## Pt₄GaSn (P4/mmm, tetragonal)
GGA-PBEsol results
polycrystalline shear modulus in the Voigt-Reuss-Hill approximation: 37.63 GPa
VRH Young's modulus: 105.5 GPa
elastic constant C11: 214.7 GPa
elastic constant C12: 195.7 GPa
elastic constant C13: 157.9 GPa
elastic constant C33: 193.5 GPa